Task: estimate the HSE06-D3(BJ)//r2SCAN+rVV10 result for the reaction Ge2H6(g) → GeH3* + GeH3* (dissociative adsorption) at two bonded surface atoms (bare Si and bare Si) on Si(110) surface with all other surface sites capped by H (lateral cell area of 1.25 nm²) (remark: r2SCAN+rVV10 missed its lab check on barriers; other bonds change too; the product isn't quite the equation's).
Answer: reverse barrier 1.13 eV

Task: estimate the RPBE//r2SCAN+rVV10 result for the etch step (*O)3Si(OCH3) + HF(g) + H2O(g) → (*O)2SiF(OCH3) + *OH + H2O(g) (HF breaking the Si-O back bond, with H2O as the proton's relay) on single-silanol-terminated (101) surface of α-cristobalite SiO$_2$ with a hydroxyl density of 4.9 nm⁻² (1.63 nm² slab model) (remark: r2SCAN+rVV10 missed its lab check on barriers; the product is barely a minimum).
Answer: reverse barrier (from the adsorbed products) -0.09 eV